First-principles data

Task: estimate the DFT-HSE06 result for Ga₂Al₂BP₅ (space group #160) (+0.5% isotropic strain within the (10-10) plane).
Answer: computed band-gap energy 1.61 eV

Q: What does DFT-HSE06 give for L12 Pt3Ge (space group Pm-3m)?
A: The computed band-gap energy is 0.00 eV.

Task: estimate the DFT-HSE06 result for In4Al3P6Sb (space group Cm) (+3% shear strain between [001] and [010]).
Answer: computed band-gap energy 1.77 eV

Q: What does rVV10 give for rock-salt ZnS (space group Fm-3m)?
A: The computed band-gap energy is 0.00 eV.
Measurements on ZnS (β, zincblende, F-43m) find a band gap of 3.84 eV.

Q: What does DFT-HSE06 give for ordered Ga₀.₅Al₀.₅N (space group #129) (-0.8% isotropic strain within the (001) plane)?
A: The computed band-gap energy is 3.38 eV.

Task: estimate the DFT-HSE06 result for BaNiO₃ (space group #186) (under uniaxial strain of +0.8% in the [1-100] direction).
Answer: computed band-gap energy 3.17 eV

Q: What does HISS give for Ta₂ZrMoC₄ (space group #47)?
A: The computed band-gap energy is 0.00 eV.

Q: What does DFT (LDA) give for Sr₂ScNbO₆ (space group #225)?
A: The computed band-gap energy is 2.76 eV.

Task: estimate the DD-r2SCANH result for ordered Mg₀.₂₅Cd₀.₇₅O (space group #215).
Answer: computed band-gap energy 2.43 eV

Task: estimate the LDA (VWN) result for Zr₂Ti₂Ru (space group #166).
Answer: computed band-gap energy 0.00 eV

Task: estimate the HSEsol result for ordered Hf₀.₅Zr₁.₅Pd₃Ag (space group #107).
Answer: computed band-gap energy 0.00 eV

Task: estimate the LAK result for Li2AlGaI8 (space group C2) (-1.5% uniaxial strain along [001]).
Answer: computed band-gap energy 3.31 eV

Task: estimate the r2SCAN+rVV10 result for CaZnAsI (space group #166).
Answer: computed band-gap energy 1.01 eV

Task: estimate the DFT-HSE06 result for hexagonal CdS.
Answer: computed band-gap energy 2.22 eV
Experiment gives CdS (P63mc) a band gap of 2.42 eV (bulk).

Q: What does DFT-HSE06 give for B₂Al₄AsSb₅ (space group #156) (under +4.5% shear between [0001] and [1-100])?
A: The computed band-gap energy is 0.39 eV.

Task: estimate the DFT (LDA) result for Ir₂NiAu₂ (space group #166).
Answer: computed band-gap energy 0.00 eV

Q: What does DFT-HSE06 give for MnAu5 (space group Cmmm) (on the lattice of MnPd5)?
A: The computed band-gap energy is 0.00 eV.

Task: estimate the DFT (LDA) result for MgCd₂Te₃ (space group #36) (ε = -2.25% along [001], all other strain components zero).
Answer: computed band-gap energy 1.11 eV

Task: estimate the evGW0@r2SCAN result for Bi₃AsS₆ (space group #160).
Answer: computed band-gap energy 0.86 eV

Q: What does MGGAC give for ordered Ga₀.₅Al₀.₅As₀.₅Sb₀.₅ (space group #160)?
A: The computed band-gap energy is 0.67 eV.

Task: estimate the DFT-HSE06 result for ordered In₀.₂Ga₀.₂Al₀.₆N (space group #44).
Answer: computed band-gap energy 2.96 eV

Task: estimate the DFT (LDA) result for CdGeAs₂ (space group #115).
Answer: computed band-gap energy 0.00 eV
Experiment gives CdGeAs2 (chalcopyrite, I-42d) a band gap of 0.53 eV (298 K).

Task: estimate the DD-r2SCANH result for ordered Sn₀.₅Si₀.₅O₂ (space group #65) (-4.5% isotropic strain within the (001) plane).
Answer: computed band-gap energy 6.29 eV

Task: estimate the PBEsol+U result for pyrite FeS₂ (P = 10 GPa).
Answer: computed band-gap energy 1.26 eV